Simulation summary

With transition-state theory on optB88-vdW//r2SCAN+rVV10 (no better than guessing on published processes), we obtain for the initial uptake of tetrakis(ethylmethylamido)hafnium after the inhibitor butanal (100 Pa; a layer with a one-molecule gap in each cell wherever it stays) on bare W(110) versus amorphous Si$_3$N$_4$ with surface densities of 4.3 nm⁻² NH$_2$ and 4.3 nm⁻² NH (precursor partial pressure 10 Pa) (remark: r2SCAN+rVV10 missed its lab check on sticking probabilities; first steps on ideal surfaces, not a film's selectivity; one patch of a glass that a learned potential made; the slab has a lower form; this approach missed its lab check on selectivity; uptake on W(110) may be too high) a log10 of the ratio of the uptake rate on W(110) to that on Si$_3$N$_4$ at 150 °C of -4.4, a log10 of the ratio of the uptake rate on W(110) to that on Si$_3$N$_4$ at 250 °C of -5.4 and a log10 of the ratio of the uptake rate on W(110) to that on Si$_3$N$_4$ at 350 °C of -5.2.